{"compound": "Ba2YS3", "space_group": "C2/m", "system": "(010) surface, 18.9 Å film", "method": "r2SCAN+rVV10+SOC", "computed band-gap energy [eV]": 0.00}
{"compound": "InRhSrZn", "space_group": "R3m", "system": "(11-20) surface plane, 4.4 Å slab", "method": "HSE06 hybrid DFT", "computed band-gap energy [eV]": 0.00}
{"compound": "delta-Al3Ni2", "space_group": "P-3m1", "system": "(11-20) surface plane, 4.0 Å slab", "method": "HSE06 hybrid DFT", "computed band-gap energy [eV]": 0.00}
{"compound": "LuO2", "space_group": "C2/m", "system": "(010) surface, 5.3 Å film", "method": "TASK", "remark": "doubtful", "computed band-gap energy [eV]": 3.32}
{"compound": "Fe2Mn", "space_group": "P-3m1", "method": "HSE06 hybrid DFT", "remark": "doubtful", "computed band-gap energy [eV]": 0.00}
{"compound": "HfIn2Pd4Zr", "space_group": "P-6m2", "system": "(11-20) surface plane, 6.7 Å slab", "method": "HSE06 hybrid DFT", "computed band-gap energy [eV]": 0.00}
{"compound": "AuCu2Sn3", "space_group": "R-3", "system": "(11-20) surface plane, 10.9 Å slab", "method": "r2SCAN+SOC", "computed band-gap energy [eV]": 0.00}
{"compound": "Ba2Ni2Rh", "space_group": "R-3m", "system": "(10-10) surface plane, 3.7 Å slab", "method": "HSE06 hybrid DFT", "computed band-gap energy [eV]": 0.00}